Computed values

amorphous InGaZnO4, O atom (neighbours Zn at 1.88 Å (which has 4 O), Zn at 2.02 Å (4 O), Zn at 2.02 Å (4 O), In at 2.30 Å (4 O); 2.54 Å from the defect) at an O vacancy holding two H (charge 0; as two H on metals; the missing O was bonded to 2 In, 1 Ga and 1 Zn; nearest metals In at 2.1 Å, Zn at 2.2 Å, Ga at 2.3 Å, In at 2.6 Å and Zn at 3.0 Å) by r2SCAN (remark: such values missed their lab check; a learned potential made the glass) → C_Q(¹⁷O) 3.18 MHz, electric field gradient asymmetry parameter 0.76